DFT results

HISS predicts that Cd3Hg2S4Te (Imm2, no. 44) has a theoretical minimum direct band gap of 1.035 eV.

BLYP gives a C substitutional on B in Sc2TiRh5B2 (P4/mbm, no. 127) (sublattice concentration 1/8) an electronic density of states near the Fermi level (within about 0.4 eV) of 0.375 states/eV per atom.

DFT-HSE06 gives Au5Zn2Al2 (C2/m, no. 12) a theoretical E_gap of 0.0 eV.

AM05 gives La2TiIr4Ge3 (P-4m2, no. 115) an electronic density of states near the Fermi level (within about 0.4 eV) of 0.671 states/eV per atom.

DFT (LDA) predicts that a neutral C vacancy in V3C2 (R-3c, no. 167) (40-atom supercell, V-rich conditions) (remark: doubtful: it includes the strain energy of another functional's geometry) has a ΔEf of 0.3 eV.

DFT-r2SCAN predicts that the Nb3IrPt2(110) surface (P4/mmm, no. 123) (7.9 Å thick layer) has a surface energy σ of 2.7 J/m².

MACE-MPA-0 (machine-learned potential) predicts that the Hf2ZrCoCu2Al3(110) surface (Amm2, no. 38) (5.6 Å thick layer) has a surface energy σ of 2.0 J/m².

HSE12 predicts that the In4P3As(11-20) surface (R3m, no. 160) (6.3 Å thick layer) has a theoretical E_gap of 1.4 eV.

mTASK gives a P substitutional on O (site 2 of 2) in PdSO4 (C2/c, no. 15) (sublattice concentration 1/32) a net spin magnetic moment per cell of 1 μ_B and a largest on-site spin moment of 0.370 μ_B.

TASK gives a Ta substitutional on vanadium in MgVO3 (Cmcm, no. 63) (sublattice concentration 1/6) a net spin magnetic moment per cell of 4 μ_B and a largest on-site spin moment of 1.133 μ_B.

DFT-r2SCAN predicts that a Si substitutional on Ga (site 3 of 3) in Y4ZnGa3 (Pmm2, no. 25) (sublattice concentration 1/12) has an electronic density of states near the Fermi level (within about 0.4 eV) of 0.797 states/eV per atom.

DFT-HSE06 predicts that LaSbO4 (I41/a, no. 88) has a cell volume per atom of 14 A^3/atom.